[PBEsol] SnPtGe (space group #216), aluminum substitutional on germanium (AlGe), substituted fraction x = 1/8 (remark: doubtful): energy of substitution = -0.9 eV
[PBEsol] Y3Zn (space group P4/mmm), Cu substituting for Zn, 1 in 8: energy of substitution = 0.3 eV
[HSE06] V₅Se₄ (space group #87), copper substitutional on vanadium (Cu_V) (7-fold site), substituted fraction x = 1/15 (remark: doubtful: it includes the strain energy of another functional's geometry): energy of substitution = 1.2 eV
[r²SCAN] CdHg7Te8 (space group Cm), Sb substituting for Te (site 3 of 8), 1 in 24: energy of substitution = 0.9 eV
[r²SCAN] MnGa (space group #166), vanadium substitutional on manganese (site 1 of 3), substituted fraction x = 1/13 (remark: doubtful): energy of substitution = -0.8 eV
[HSE06] Ba₂Sc₂O₅ (space group #8), nitrogen substitutional on oxygen (NO) (4-fold site), substituted fraction x = 1/20: energy of substitution = 5.5 eV
[r²SCAN] K₂BaPtO₄ (space group #119), antimony substitutional on platinum (SbPt), substituted fraction x = 1/4: energy of substitution = -3.6 eV
[r²SCAN] NaC₂O₂ (space group #14), calcium substitutional on sodium (CaNa), substituted fraction x = 1/8: energy of substitution = -0.8 eV